Calculated properties

[r²SCAN] Ir4Pd3V in No. 139: D_calc = 16.62 g/cm³, mean NN distance = 2.671 angstrom, unit-cell edge length a = 3.855 angstrom, cell parameter along the c axis = 15.32 angstrom, mean distance between the palladium site and the 12 closest atoms = 2.736 angstrom